{"formula": "single F-for-O substitution in an amorphous InGaZnO4 model obtained by cooling at 270 K ps⁻¹", "case": "O site originally coordinated by two Zn at 1.87 and 1.98 Å and two In at 2.08 and 2.22 Å", "xc": "DFT-r2SCAN", "remark": "a learned potential made the glass; not checked against measurements; one site in one model", "energy of reaction of ½F2 with the oxygen vacancy of charge 0 to give a filled site of charge +1 (Fermi level at the bottom of the conduction band, negative if energetically favourable) [eV]": -5.29, "energy of reaction of ½F2 with the oxygen vacancy of charge +2 to give a filled site of charge +1 (Fermi level at the bottom of the conduction band, negative if energetically favourable) [eV]": -5.46}
{"formula": "Cl on O's site in amorphous In-Ga oxide (In:Ga = 2:1)", "case": "at an O site originally bonded to Ga at 1.87 Å, Ga at 1.89 Å, In at 2.41 Å, In at 2.47 Å", "xc": "HISS", "remark": "a learned potential made the glass; not checked against measurements; one site in one model; includes a lasting rearrangement of the glass", "energy of reaction of ½Cl2 with the oxygen vacancy of charge 0 to give a filled site of charge +1 (Fermi level at the bottom of the conduction band, negative if energetically favourable) [eV]": -2.51, "energy of reaction of ½Cl2 with the oxygen vacancy of charge +2 to give a filled site of charge +1 (Fermi level at the bottom of the conduction band, negative if energetically favourable) [eV]": -2.66}
{"formula": "O-site N dopant in amorphous InGaZnO (In/Ga/Zn = 4/1/1)", "case": "at an O site with original In–O bond lengths of 2.05, 2.18, 2.26 and 2.46 Å", "xc": "DFT-r2SCAN", "remark": "a learned potential made the glass; not checked against measurements, and a related check on crystals missed; one site in one model", "energy of reaction of ½N2 with the oxygen vacancy of charge +2 to give a filled site of charge -1 (Fermi level at the bottom of the conduction band, negative if energetically favourable) [eV]": 3.17}
{"formula": "O-site Cl dopant in amorphous InGaZnO (In/Ga/Zn = 2/1/1)", "case": "at the oxygen site bound to gallium at 1.83 and 1.84 Å and to zinc at 2.03 Å before defect formation", "xc": "DD-PBE0", "remark": "a learned potential made the glass; not checked against measurements; one site in one model", "energy of reaction of ½Cl2 with the oxygen vacancy of charge 0 to give a filled site of charge +1 (Fermi level at the bottom of the conduction band, negative if energetically favourable) [eV]": -1.32, "energy of reaction of ½Cl2 with the oxygen vacancy of charge +2 to give a filled site of charge +1 (Fermi level at the bottom of the conduction band, negative if energetically favourable) [eV]": -1.26}
{"formula": "O-site Cl dopant in amorphous InGaZnO (In/Ga/Zn = 1/1/2)", "case": "original local environment of the O site: 2 In at 2.04 and 2.17 Å, 2 Zn at 2.07 and 2.10 Å", "xc": "DFT-HSE06", "remark": "a learned potential made the glass; not checked against measurements; one site in one model; includes a lasting rearrangement of the glass", "energy of reaction of ½Cl2 with the oxygen vacancy of charge 0 to give a filled site of charge +1 (Fermi level at the bottom of the conduction band, negative if energetically favourable) [eV]": -2.22, "energy of reaction of ½Cl2 with the oxygen vacancy of charge +2 to give a filled site of charge +1 (Fermi level at the bottom of the conduction band, negative if energetically favourable) [eV]": -3.55}
{"formula": "O-site Cl dopant in amorphous InGaZnO (In/Ga/Zn = 1/3/2)", "case": "O site, defect-free cell: d(O–Ga) = 1.79 Å, d(O–Zn) = 1.94, 2.10 Å, d(O–In) = 2.41 Å", "xc": "HSE06 (relaxed in HSE06)", "remark": "a learned potential made the glass; not checked against measurements; one site in one model; includes a lasting rearrangement of the glass", "energy of reaction of ½Cl2 with the oxygen vacancy of charge 0 to give a filled site of charge +1 (Fermi level at the bottom of the conduction band, negative if energetically favourable) [eV]": -0.33}
{"formula": "O-site Cl dopant in amorphous InGaZnO (In/Ga/Zn = 1/4/1)", "case": "O site originally coordinated by three Ga at 1.85, 1.90 and 2.13 Å and one Zn at 2.20 Å", "xc": "DFT-HSE06", "remark": "a learned potential made the glass; not checked against measurements; one site in one model", "energy of reaction of ½Cl2 with the oxygen vacancy of charge 0 to give a filled site of charge +1 (Fermi level at the bottom of the conduction band, negative if energetically favourable) [eV]": -0.81, "energy of reaction of ½Cl2 with the oxygen vacancy of charge +2 to give a filled site of charge +1 (Fermi level at the bottom of the conduction band, negative if energetically favourable) [eV]": -0.99}